Zr<sub>2</sub>Al (I4/mcm), +4.5% uniaxial strain along [100], other dimensions held by MACE-MPA-0 (machine-learned potential) => lowest ω<sub>opt</sub>(Γ) (< 0 if imaginary) 27.07 cm^-1